{"formula": "Bi2CuO4", "sg": "P4/ncc", "case": "Cl substituting for O, 1 in 16", "xc": "r2SCAN", "remark": "not the ground state", "net spin magnetic moment per cell [μB]": 3, "maximum spin magnetic moment on a single atom [μB]": 0.571}
{"formula": "Cs2TlAs", "sg": "Amm2", "case": "(010) surface, 8.4 Å film", "xc": "PBEsol", "E_surf [J/m2]": 0.30}